Simulation summary

At the r²SCAN+rVV10 level, Bi₃SeS₃ (P2₁/m) (anion: S) shows a ΔE_rxn for hydrolytic decomposition yielding H₂S of 0.32 eV per H₂O.
According to r²SCAN, Ti₂S (Pnnm) (anion: S) has a ΔE_rxn for hydrolytic decomposition yielding H₂S of -1.85 eV per H₂O.